DFT results

Task: estimate the r²SCAN+rVV10 result for an N atom (in a molecule with no bond to the surface; bonded to 3 Si) of intact adsorbed trisilylamine on am-Al2O3 with a surface OH concentration of 7.2 per nm² (adsorbate coverage of 0.90 per nm²) (remark: one small patch, and a learned potential made the glass; the surface is metastable, as it has a lower form).
Answer: shortest N–Si bond 1.73 Å, length of the longest nitrogen–silicon bond 1.74 Å and Δz above the uppermost heavy atom of the adsorbate-free surface 0.7 Å